Calculated properties

WC run on Au4Zn (space group I4/mmm) finished: electronic density of states near the Fermi level (within about 0.2 eV) = 0.281 states/eV per atom
HSE06 run on α-TeO2 (space group P41212), +2% uniaxial strain along [001], other dimensions held finished: mean nearest-neighbor separation = 1.868 angstrom, d_min(O–first shell) = 1.868 angstrom, first-shell O bond distance (max.) = 2.111 angstrom